First-principles data

a polycrystalline fluorite CoSi2 interconnect line with a 0.5 nm nonconducting liner, trench twice as deep as wide, 295 K, diffuse walls, grains as long as the conductor is wide by r²SCAN + a Boltzmann-Landauer line model (remark: not checked against measurements; some of the line model's inputs missed their lab checks; the comparison may favor copper; the grain boundaries' resistance may not be converged; a grain boundary is taken without spin, though a magnetic state lies lower; the grain boundaries' resistance may depend on the cell) -> ratio of its resistance to that of a Cu line with a 2 nm liner (10 nm wide trench) 2.22, ratio of its resistance to that of a Cu line with a 2 nm liner (20 nm wide trench) 3.51, ratio of its resistance to that of a Cu line with a 2 nm liner (50 nm wide trench) 4.49
a polycrystalline θ-CuAl2 interconnect line with a 1 nm nonconducting liner, trench twice as deep as wide, 295 K, diffuse walls, grains as long as the conductor is wide by r²SCAN + a Boltzmann-Landauer line model (remark: not checked against measurements; some of the line model's inputs missed their lab checks; the comparison may favor copper; the grain boundaries' resistance may not be converged) -> ratio of its resistance to that of a Cu line with a 2 nm liner (10 nm wide trench) 1.44, ratio of its resistance to that of a Cu line with a 2 nm liner (20 nm wide trench) 2.08, ratio of its resistance to that of a Cu line with a 2 nm liner (50 nm wide trench) 2.63
polycrystalline CsCl-type IrAl interconnect with a 1 nm non-conducting liner, trench twice as deep as wide, 295 K, diffuse (p = 0) walls, grain length equal to conductor width by r²SCAN + a Boltzmann-Landauer line model (remark: not checked against measurements; some of the line model's inputs missed their lab checks; the comparison may favor copper; the functionals differ widely on the bulk resistivity; the grain boundaries' resistance may not be converged) -> ratio of its resistance to that of a Cu line with a 2 nm liner (10 nm wide trench) 8.01, ratio of its resistance to that of a Cu line with a 2 nm liner (20 nm wide trench) 9.48, ratio of its resistance to that of a Cu line with a 2 nm liner (50 nm wide trench) 8.02
polycrystalline fcc Al interconnect line with no liner, trench twice as deep as wide, 295 K, diffuse (p = 0) walls, grain length equal to conductor width by r²SCAN + a Boltzmann-Landauer line model (remark: not checked against measurements; some of the line model's inputs missed their lab checks; the comparison may favor copper) -> ratio of its resistance to that of a Cu line with a 2 nm liner (10 nm wide trench) 0.458, ratio of its resistance to that of a Cu line with a 2 nm liner (20 nm wide trench) 0.810, ratio of its resistance to that of a Cu line with a 2 nm liner (50 nm wide trench) 1.08
polycrystalline hcp Ru interconnect line with a 1 nm nonconducting liner, trench twice as deep as wide, 295 K, diffuse (p = 0) walls, grain length equal to conductor width by r²SCAN + a Boltzmann-Landauer line model (remark: not checked against measurements; some of the line model's inputs missed their lab checks; the comparison may favor copper; the functionals differ widely on the bulk resistivity; the grain boundaries' resistance may not be converged) -> ratio of its resistance to that of a Cu line with a 2 nm liner (10 nm wide trench) 1.20, ratio of its resistance to that of a Cu line with a 2 nm liner (20 nm wide trench) 1.90, ratio of its resistance to that of a Cu line with a 2 nm liner (50 nm wide trench) 2.70